First-principles data

## Ti2Au (space group I4/mmm), (001) surface, 11.1 Å film
DFT-HSE06 results
remark: doubtful: it includes the strain energy of another functional's geometry
surface energy: 3.2 J/m²

## (001) La2In surface (space group Pnma), t_film = 19.5 Å
HSE12 results
remark: doubtful: it includes the strain energy of another functional's geometry
surface energy: 0.9 J/m²

## (110) Ti4MnRh3 surface (space group P4/mmm), t_film = 8.4 Å
PET-OMat-S (machine-learned potential) results
surface energy: 2.0 J/m²

## (10-10) Pd6AlSn2 surface (space group P-62m), t_film = 12.1 Å
DFT-HSE06 results
remark: doubtful: it includes the strain energy of another functional's geometry
surface energy: 1.3 J/m²

## NpPd2Ge2 (space group I4/mmm), (100) surface, 6.2 Å film
DFT-PBEsol results
surface energy: 1.5 J/m²

## BaMgO2 (space group Pnma), (001) surface, 18.0 Å film
HISS+SOC results
remark: doubtful: it includes the strain energy of another functional's geometry
surface energy: 0.9 J/m²

## (110) Ga2SnTe surface (space group I-42d), t_film = 8.7 Å
r²SCAN+SOC results
remark: doubtful: it includes the strain energy of another functional's geometry
surface energy: 0.5 J/m²

## (001) YGeBi surface (space group Cmcm), t_film = 10.4 Å
HISS results
remark: doubtful: it includes the strain energy of another functional's geometry
surface energy: 0.7 J/m²

## ZrGa2Al3 (space group C2/c), (001) surface, 11.7 Å film
DFT-PBEsol results
surface energy: 1.0 J/m²

## (010) MoCoNi2Si5 surface (space group Imm2), t_film = 3.8 Å
PET-OMat-S (machine-learned potential) results
surface energy: 1.5 J/m²

## (010) Y6SbTe3S2 surface (space group C2/m), t_film = 6.2 Å
HISS results
remark: doubtful: it includes the strain energy of another functional's geometry
surface energy: 0.9 J/m²

## (100) BaPd2Au4 surface (space group I4/mmm), t_film = 10.5 Å
DFT-PBEsol results
surface energy: 1.0 J/m²

## (100) AgMnO2 surface (space group C2/m), t_film = 10.7 Å
DFT-r2SCAN results
remark: not the ground state
surface energy: 0.4 J/m²

## (001) Ag3Sn4 surface (space group C2/m), t_film = 16.6 Å
DFT-PBEsol results
surface energy: 0.7 J/m²

## VCoNi2Si5 (space group Imm2), (100) surface, 7.6 Å film
SevenNet-l3i5 (machine-learned potential) results
surface energy: 1.6 J/m²

## (11-20) InAu2Sb surface (space group P-6m2), t_film = 8.6 Å
MS-B86bl results
remark: doubtful: it includes the strain energy of another functional's geometry
surface energy: 0.6 J/m²

## FeAsSe (space group P21/c), (001) surface, 10.8 Å film
DFT-PBEsol results
remark: doubtful: the cells may differ in a second way, such as a distortion that only some of them made, so their differences needn't come from the stated change
surface energy: 1.0 J/m²

## (11-20) Al5As2Sb3 surface (space group R3m), t_film = 4.2 Å
DFT-PBEsol results
surface energy: 0.5 J/m²

## (110) In3Te surface (space group P4/mmm), t_film = 11.1 Å
SevenNet-l3i5 (machine-learned potential) results
surface energy: 0.2 J/m²

## Mg4Ag3Ge (space group R-3m), (11-20) surface, 11.6 Å film
DFT (LDA) results
remark: doubtful: it includes the strain energy of another functional's geometry
surface energy: 1.1 J/m²

## (110) VCo8 surface (space group I4/mmm), t_film = 15.7 Å
DFT-r2SCAN results
remark: doubtful
surface energy: 2.5 J/m²

## (010) KCl2 surface (space group C2/m), t_film = 6.5 Å
TPSS results
remark: doubtful: it includes the strain energy of another functional's geometry
surface energy: 0.3 J/m²

## (010) V2CuGa surface (space group P21/m), t_film = 9.4 Å
HISS results
remark: doubtful: it includes the strain energy of another functional's geometry
surface energy: 2.1 J/m²

## (010) TaNbNi2Al4 surface (space group Cm), t_film = 7.5 Å
PET-OMat-S (machine-learned potential) results
surface energy: 1.7 J/m²